{"compound": "Ga2AlAsSb2", "space_group": "P3m1", "system": "(11-20) facet, 8.6 Å slab", "method": "vdW-DF-cx", "calculated direct gap Eg,dir [eV]": 0.838}
{"compound": "AlTaO4", "space_group": "C2/m", "system": "Cl_O (site 1 of 4), site fraction 1/24", "method": "HSEsol", "calculated largest energy gap near the Fermi level [eV]": 4.256, "calculated ε(lowest unoccupied) − ε(highest occupied) [eV]": 0.748, "total spin moment ms of the cell [Bohr magnetons]": 1, "max. atomic spin moment ms [Bohr magnetons]": 0.191}